Calculated properties

Compound  Symmetry  Functional  Computed direct band gap [eV]  Computed band gap including spin-orbit coupling [eV]
C₆H₅Ag₂ClO₅S  P2₁/c  HSE06  3.60  3.59